Computed values

Calculations on Fe_i in α-Ge (at the measured lattice, charge +1, spin 3/2, about C3v symmetry, nucleus: Ge with 4 Ge at 2.45 to 2.52 Å and 1 Fe at 2.52 Å, 2.52 Å from the atom with the most spin, mean of 3 alike) with PBEsol on HSE06 geometries (remark: the isotropic part lacks core polarization) yield an isotropic ⁷³Ge hyperfine coupling a of 0.52 MHz and an axial ⁷³Ge hyperfine coupling b (A∥ = a + 2b) of 0.67 MHz.